First-principles data

crystal	symmetry	functional	remark	result
MgTi2C	R3m, no. 160	r2SCAN+SOC	-	volume 15.5 Å³ per atom
TaNb6Pd	I4/mmm, no. 139	PET-MAD-S 1.6 (machine-learned potential)	-	formation energy -0.04 eV per atom
RhPt	Pm-3m, no. 221	HSE06 hybrid DFT	-	density of states within about 0.2 eV of the Fermi level 0.792 states/eV per atom; mean Fermi velocity 7.035 10⁵ m/s
AlInB2PAs3	Cm	DFT (PBEsol)	doubtful: the gap is so narrow that the bands may be crossed or inverted	calculated band gap 0.07 eV